{"compound": "TS for the homogeneous vapor-phase exchange of ligands that converts RuOF4 and TiCl4 into RuOClF3 and TiCl3F", "system": "singlet pathway", "method": "ωB97X-D3(BJ)", "Ru-F distance (breaking bond) [Å]": 1.93, "Ru-F Mayer bond order (breaking bond)": 0.56, "Ti-Cl distance (breaking bond) [Å]": 2.27, "Ti-Cl Mayer bond order (breaking bond)": 0.87, "Ru-Cl distance (forming bond) [Å]": 2.90, "Ru-Cl Mayer bond order (forming bond)": 0.32}